{"compound": "amorphous oxide of In and Zn in the atomic ratio 5:1", "system": "In atom (bonded to 5 O at 2.08 to 2.24 Å), defect-free, quenched sample 5", "method": "LAK on r2SCAN geometries", "remark": "such values missed their lab check, which had only other elements; a learned potential made the glass", "C_Q (e²qQ/h) of ¹¹⁵In [MHz]": 197}
{"compound": "amorphous oxide of In and Zn in the atomic ratio 2:1", "system": "In atom (bonded to 4 O; 3.10 Å from the defect) at interstitial H (charge -1; as H on metal; nearest metals Zn at 1.7 Å, In at 2.0 Å, Zn at 2.5 Å, In at 3.1 Å and In at 3.3 Å)", "method": "r²SCAN", "remark": "such values missed their lab check, which had only other elements; a learned potential made the glass; usually not the lowest form at this charge; includes a lasting rearrangement of the glass", "C_Q (e²qQ/h) of ¹¹⁵In [MHz]": 235, "quadrupolar asymmetry": 0.85}
{"compound": "amorphous oxide of In and Ga in the atomic ratio 2:1", "system": "In atom (bonded to 4 O at 2.03 to 2.13 Å), defect-free, quenched sample 7", "method": "r2SCAN with semicore states", "remark": "such values missed their lab check, which had only other elements; a learned potential made the glass", "C_Q (e²qQ/h) of ¹¹⁵In [MHz]": -181}
{"compound": "amorphous phase of In-Ga-Zn-O with 3:1:1 cation stoichiometry", "system": "In atom (bonded to 5 O at 2.10 to 2.26 Å), defect-free, quenched sample 6", "method": "r2SCAN with semicore states", "remark": "such values missed their lab check, which had only other elements; a learned potential made the glass", "C_Q (e²qQ/h) of ¹¹⁵In [MHz]": 338}
{"compound": "amorphous oxide of In and Zn in the atomic ratio 1:2", "system": "In atom (bonded to 6 O at 2.12 to 2.26 Å), defect-free, quenched sample 4", "method": "LAK on r2SCAN geometries", "remark": "such values missed their lab check, which had only other elements; a learned potential made the glass", "C_Q (e²qQ/h) of ¹¹⁵In [MHz]": -169}